Calculated properties

We ran rev-vdW-DF2 with HSE06 band edges on a Cl interstitial defect in tungsten(VI) oxide (WO₃) (space group P2₁/c, #14) (with the pure elements as reservoirs) (remark: a lower state may be missing; not checked against measurements) and found that its defect formation energy E^f for a mid-gap Fermi level is 1.49 eV and its defect charge state q (E_F at midgap) is 1 e.

When interstitial Ag in anatase TiO2 (space group I41/amd) (with the pure elements as reservoirs) is calculated with HSE06 hybrid DFT (remark: a lower state may be missing; not checked against measurements), the defect formation energy E^f for a mid-gap Fermi level is 1.75 eV, the defect charge state q (E_F at midgap) is 2 e, the formation energy at the VBM for charge state +3 is -3.67 eV, the formation energy at the VBM for charge state +2 is -1.93 eV and the formation energy at the VBM for charge state +1 is 0.08 eV.

We ran r²SCAN with HSE06 band edges on In at the Pb position in PZT 50/50 (Pb₂ZrTiO₆) (space group R3m, #160) (on the 3a site with 9 O neighbours at a mean 2.77 Å, with the pure elements as reservoirs) (remark: not checked against measurements) and found that its defect formation energy E^f for a mid-gap Fermi level is 0.42 eV and its defect charge state q (E_F at midgap) is 1 e.

We ran HSE06 hybrid DFT on Y at the Hf position in HZO (HfZrO₄) (space group P-1, #2) (an ordered alloy, with the pure elements as reservoirs) (remark: a hybrid suits this metal reservoir poorly; not checked against measurements) and found that its defect formation energy E^f for a mid-gap Fermi level is 0.92 eV, its defect charge state q (E_F at midgap) is -1 e, its formation energy at the VBM for charge state +1 is 1.92 eV and its formation energy at the VBM for charge state -1 is 3.64 eV.

We ran r²SCAN+rVV10 with HSE06 band edges on C at the Se position in cadmoselite (cadmium selenide) (with the pure elements as reservoirs) (remark: not checked against measurements) and found that its defect formation energy E^f for a mid-gap Fermi level is 6.37 eV and its defect charge state q (E_F at midgap) is -1 e.

When Pd on In's site in zinc-blende InP (space group F-43m) (with the pure elements as reservoirs) is calculated with HSE06 hybrid DFT (remark: a hybrid suits this metal reservoir poorly; not checked against measurements), the defect formation energy E^f for a mid-gap Fermi level is 1.94 eV, the defect charge state q (E_F at midgap) is -1 e, the formation energy at the VBM for charge state +1 is 1.86 eV, the formation energy at the VBM for charge state 0 is 2.09 eV, the formation energy at the VBM for charge state -1 is 2.65 eV and the formation energy at the VBM for charge state -2 is 3.90 eV.

When Ti at the Ge position in quartz-type germania (with the pure elements as reservoirs) is calculated with rev-vdW-DF2 with HSE06 band edges (remark: not checked against measurements), the defect formation energy E^f for a mid-gap Fermi level is -4.23 eV and the defect charge state q (E_F at midgap) is 0.00 e.

We ran rev-vdW-DF2 with HSE06 band edges on a N interstitial defect in boron carbide (B₄C) (space group Cm, #8) (with the pure elements as reservoirs) (remark: a lower state may be missing; not checked against measurements) and found that its defect formation energy E^f for a mid-gap Fermi level is 0.91 eV and its defect charge state q (E_F at midgap) is -1 e.

When Sn at the S position in molybdenite (molybdenum disulphide) (space group P6₃/mmc, #194) (with the pure elements as reservoirs) is calculated with r²SCAN+rVV10 with HSE06 band edges (remark: not converged with the cell's size; not checked against measurements), the defect formation energy E^f for a mid-gap Fermi level is 3.12 eV and the defect charge state q (E_F at midgap) is -1 e.

When La at the Hf position in monoclinic hafnia (with the pure elements as reservoirs) is calculated with rev-vdW-DF2 with HSE06 band edges (remark: not checked against measurements), the defect formation energy E^f for a mid-gap Fermi level is 2.18 eV and the defect charge state q (E_F at midgap) is -1 e.

When Ga on Ge's site in GeSi3 (space group P-4m2) (an ordered alloy, with the pure elements as reservoirs) is calculated with HSE06 hybrid DFT (remark: not checked against measurements), the defect formation energy E^f for a mid-gap Fermi level is 0.48 eV, the defect charge state q (E_F at midgap) is -1 e, the formation energy at the VBM for charge state 0 is 0.76 eV and the formation energy at the VBM for charge state -1 is 0.94 eV.

We ran rev-vdW-DF2 with HSE06 band edges on F at the O position in cubic yttria (with the pure elements as reservoirs) (remark: not checked against measurements) and found that its defect formation energy E^f for a mid-gap Fermi level is -0.88 eV and its defect charge state q (E_F at midgap) is 1 e.

When vanadium at the Ta position in B-tantala (space group C2/c, #15) (with the pure elements as reservoirs) is calculated with HSE06 hybrid DFT (remark: a hybrid suits this metal reservoir poorly; not checked against measurements), the defect formation energy E^f for a mid-gap Fermi level is 2.66 eV, the defect charge state q (E_F at midgap) is -1 e, the formation energy at the VBM for charge state +2 is 0.44 eV, the formation energy at the VBM for charge state 0 is 2.72 eV, the formation energy at the VBM for charge state -1 is 5.04 eV and the formation energy at the VBM for charge state -2 is 8.30 eV.

When B at the As position in CuAu-ordered AlGaAs₂ (an ordered alloy, with the pure elements as reservoirs) is calculated with r²SCAN with HSE06 band edges (remark: not checked against measurements), the defect formation energy E^f for a mid-gap Fermi level is 2.73 eV and the defect charge state q (E_F at midgap) is -2 e.

When C at the Zr position in zirconium dioxide (ZrO₂) (space group P4₂/nmc, #137) (with the pure elements as reservoirs) is calculated with HSE06 hybrid DFT (remark: a hybrid suits this metal reservoir poorly; not checked against measurements), the defect formation energy E^f for a mid-gap Fermi level is 9.03 eV, the defect charge state q (E_F at midgap) is 0.00 e, the formation energy at the VBM for charge state +4 is 2.24 eV, the formation energy at the VBM for charge state +2 is 5.33 eV, the formation energy at the VBM for charge state 0 is 9.03 eV and the formation energy at the VBM for charge state -4 is 27.16 eV.

We ran HSE06 hybrid DFT on Zn at the Ga position in corundum-type gallium(III) oxide (with the pure elements as reservoirs) (remark: not checked against measurements) and found that its defect formation energy E^f for a mid-gap Fermi level is 2.14 eV, its defect charge state q (E_F at midgap) is -1 e, its formation energy at the VBM for charge state +1 is 3.17 eV, its formation energy at the VBM for charge state 0 is 3.74 eV and its formation energy at the VBM for charge state -1 is 4.46 eV.